Within r2SCAN, Ba1 F8 Sr1 Zn2 [I-4, #82] is found to have an electronic permittivity of 2.23, an ionic permittivity of 9.10, a refractive index of 1.49, a birefringence of 0.002, a reflectance below the gap of 0.039 and an electronic polarisability of 12.9 Å³ per formula unit.
orthorhombic ZnGeN2 was studied in HSE06, where its electronic permittivity equals 5.16, its refractive index equals 2.27, its birefringence equals 0.031, its reflectance below the gap equals 0.151 and its electronic polarisability equals 6.30 Å³ per formula unit. In experiments on ZnGeN2 (Pna21), the refractive index is 2.34 (film, at 632.8 nm, in the basal plane, TM guided mode, assumed to be n_y).
La2Mn2O7 [Fd-3m] was studied in r2SCAN+U and HSE06, where its electronic permittivity equals 6.73, its ionic permittivity equals 17.0, its refractive index equals 2.59, its birefringence equals 0.000, its reflectance below the gap equals 0.197 and its electronic polarisability equals 21.3 Å³ per formula unit.
Within r2SCAN+U and HSE06, Ca1 F6 Mn1 [R-3, #148] is found to have an electronic permittivity of 2.29, an ionic permittivity of 3.14, a refractive index of 1.51, a birefringence of 0.014, a reflectance below the gap of 0.042 and an electronic polarisability of 7.97 Å³ per formula unit.
Within HSE06, Ba2 Mn1 S3 [Pnma, #62] is found to have an electronic permittivity of 4.83, a refractive index of 2.20, a birefringence of 0.038, a reflectance below the gap of 0.140 and an electronic polarisability of 21.6 Å³ per formula unit.
Within r2SCAN, Nb2Co2AlSb [I-42d] is found to have an electronic permittivity of 22.2, an ionic permittivity of 12.2, a refractive index of 4.71, a birefringence of 0.007, a reflectance below the gap of 0.422 and an electronic polarisability of 20.7 Å³ per formula unit.
TbO(OH) [P21/m] was studied in r2SCAN, where its electronic permittivity equals 3.53, its refractive index equals 1.88, its birefringence equals 0.071, its reflectance below the gap equals 0.093, its electronic polarisability equals 4.90 Å³ per formula unit and its highest polar longitudinal frequency equals 3812 cm-1.
Co(HSeO3)2·2H2O [P21/c] was studied in HSE06, where its electronic permittivity equals 2.90, its refractive index equals 1.70, its birefringence equals 0.105, its reflectance below the gap equals 0.068 and its electronic polarisability equals 15.9 Å³ per formula unit.